Compound; Symmetry; System; Method; Remark; Result
Cs2RbNbOF5; I4mm; In substituting for Nb, 1 in 4; HSEsol; doubtful: a missing or small moment may come from starting with too little spin, or none; density of states within about 0.4 eV of the Fermi energy 0.210 states/eV per atom
Cr3Si-type RhNb3; -; Nb-site W, dopant: W, 8.33%; HSE; -; density of states within about 0.4 eV of the Fermi energy 0.587 states/eV per atom
Zn7Ru9Sb8; #225; Sb-site As (4-fold site), substitution level 1/8; HISS; -; density of states within about 0.4 eV of the Fermi energy 0.311 states/eV per atom
Ge3Sb2SeTe5; Cm; neutral Ge-on-Te antisite (site 1 of 5), 33-atom cell; rVV10; -; density of states within about 0.4 eV of the Fermi energy 0.376 states/eV per atom
Ni6Pt3Co5; #156; Ni-site Al (site 5 of 6), dopant: Al, 16.7%; N12; -; "density of states within about 0.4 eV of the Fermi energy 1.345 states/eV per atom; spin polarization near the Fermi level -60.21 %; total magnetic moment per cell 11.15 Bohr magnetons; maximum spin magnetic moment on a single atom 1.749 Bohr magnetons"
ordered Ir3Sn0.75Ge0.25; #111; -; GGA-PBEsol; -; density of states within about 0.4 eV of the Fermi energy 0.699 states/eV per atom
Cu4Mn3Ge2; #189; Ge-site As, substitution level 1/6; GGA-PBEsol; -; "density of states within about 0.4 eV of the Fermi energy 0.600 states/eV per atom; spin polarization near the Fermi level -28.90 %; maximum spin magnetic moment on a single atom 3.055 Bohr magnetons"
Sc10Sb3Te3; #189; Sc-site Lu (next to 3 Sb, 2 Sc and 3 Te), substitution level 1/20; HSE; -; density of states within about 0.4 eV of the Fermi energy 0.578 states/eV per atom
Pd2Nb; #71; Pd-site Mn, dopant: Mn, 5.56%; EV93; -; "density of states within about 0.4 eV of the Fermi energy 0.672 states/eV per atom; spin polarization near the Fermi level -6.60 %; total magnetic moment per cell 3.385 Bohr magnetons; maximum spin magnetic moment on a single atom 3.405 Bohr magnetons"
AlPt2Mg; #139; -; TM; -; density of states within about 0.4 eV of the Fermi energy 0.280 states/eV per atom
ordered W0.25Mo0.75S0.5Te1.5; #6; Mo-site Nb (site 3 of 3), substitution level 1/6; r2SCAN+SOC; -; density of states within about 0.4 eV of the Fermi energy 0.290 states/eV per atom
ordered Mg3Ga0.5Al0.5; #123; Al-site Pb, substitution level 1/4; HSE; -; density of states within about 0.4 eV of the Fermi energy 0.350 states/eV per atom